compound	system	method	remark	Bader charge of the reacting Ru atom at the transition state [e]	Bader charge of the reacting C atom at the transition state [e]	Bader charge of the reacting H atom at the transition state [e]
clean ruthenium (0001) surface	reaction Hf(OtBu)4 → C16H35HfO4* + H* (by C-H scission; Hf(OtBu)4 = tetrakis(tert-butoxo)hafnium) at a full inhibitor layer of ethanol (bound by EtOH → C2H5O* + ½ H2; 5.7 per nm²), 1.57 nm² cell	r2SCAN+rVV10	the inhibitors move aside, over an unknown barrier	0.12	-0.19	-0.04